Computed values

NiIr3Si4 [No. 6], interstitial H (H_i); r²SCAN (remark: in a cell of 16 atoms); binding energy of an extra hydrogen atom to the host lattice: -0.48 eV; excess volume of the cell with one added H atom over the pristine cell: 3.4 Å3
BiAs3O6 [P-1]; r²SCAN; bulk modulus: 20 GPa
Y6Ni23 [R3m]; r²SCAN (remark: the magnetic order is undecided); net spin moment: 0.23 μB per atom
WRe3Fe4P4 [No. 26], interstitial H (H_i); r²SCAN; binding energy of an extra hydrogen atom to the host lattice: -1.11 eV; excess volume of the cell with one added H atom over the pristine cell: 2.8 Å3; change in total magnetization of the cell upon insertion of one H atom: 0.00 μ_B